Simulation summary

We ran HSE06 on the magnesium cadmium antimonide MgCd$_{2}$Sb$_{6}$ (I4$_{1}$22, tetragonal) and found that its calculated band gap is 0.52 eV.
We ran HSE06 on AgCuTh2N2S2 (P-4m2) and found that its calculated band gap is 2.08 eV.
When Zn2PdO3 (P-4m2) is calculated with HSE06, the calculated band gap is 1.61 eV.
We ran HSE06 on the scandium titanium oxide Sc$_{2}$Ti$_{3}$O$_{9}$ (C2/c, monoclinic) and found that its calculated band gap is 4.29 eV.
We ran HSE06 on inverse spinel MgGa$_{2}$O$_{4}$ (P4$_{1}$22, tetragonal) and found that its calculated band gap is 4.76 eV.
We ran HSE06 on CaAgBi intermetallic (P6$_{3}$mc, hexagonal) (remark: without spin-orbit coupling) and found that its calculated band gap is 0.13 eV.
When the calcium lead zirconium oxide Ca$_{5}$Pb$_{3}$Zr$_{8}$O$_{24}$ (Pmc2$_{1}$, orthorhombic) is calculated with HSE06, the calculated band gap is 4.45 eV.
We ran HSE06 on the copper cadmium platinum oxide CuCdPt$_{2}$O$_{6}$ (Cmmm, orthorhombic) and found that its calculated band gap is 1.89 eV.
When the cesium indium oxide CsInO (Fmmm, orthorhombic) is calculated with r2SCAN, the calculated band gap is 0.00 eV.
When CsI2Cl5 (P-1) is calculated with r²SCAN+rVV10, the calculated band gap is 1.86 eV.
When ZrSeS (P3m1, trigonal) is calculated with HSE06, the calculated band gap is 1.32 eV. In experiments on ZrSeS (P-3m1), the band gap is 1.46 eV (single crystal, n-type, approximate).
When BeBON (R3m, rhombohedral) is calculated with GW (G0W0 from r²SCAN), the calculated band gap is 7.60 eV.
We ran HSE06 on Mg$_{3}$H$_{4}$O (Cmcm, orthorhombic) and found that its calculated band gap is 5.05 eV.
We ran HSE06 on BeAlAsSe (R3m, rhombohedral) and found that its calculated band gap is 2.23 eV.
When the niobium vanadium oxide Nb$_{2}$VO$_{3}$ (P4/mmm, tetragonal) is calculated with r²SCAN+U, the calculated band gap is 0.00 eV.
We ran HSE06 on CsLu(SeO$_{3}$)I$_{2}$ (P2$_{1}$/m, monoclinic) and found that its calculated band gap is 4.97 eV.
When the zirconium selenide ZrSe$_{3}$ (P2$_{1}$/m, monoclinic) is calculated with DD-r²SCANH with spin-orbit coupling, the calculated band gap is 1.07 eV. When it is measured, the optical gap is 1.2 eV (ZrSe3 type, optical absorption).
When Na6LiSc14As7S14 (R3) is calculated with HSE06, the calculated band gap is 0.79 eV.
We ran r2SCAN on ZnAl2Zr7N11 (Cm) and found that its calculated band gap is 0.00 eV.
When the barium palladium hafnium oxide Ba$_{5}$PdHf$_{4}$O$_{14}$ (P4/m, tetragonal) is calculated with HSE06, the calculated band gap is 4.27 eV.
When Be2B2O5 (Cm) is calculated with r2SCAN, the calculated band gap is 7.27 eV.
When the rubidium zinc antimonide Rb$_{2}$Zn$_{5}$Sb$_{4}$ (Cmcm, orthorhombic) is calculated with HSE06, the calculated band gap is 0.12 eV.
When Hf$_{6}$WO$_{6}$N$_{6}$ (R$\bar{3}$, rhombohedral) is calculated with HSE06, the calculated band gap is 2.73 eV.
We ran r²SCAN+U on Be2Fe2GeSiO8 (R3) and found that its calculated band gap is 2.72 eV.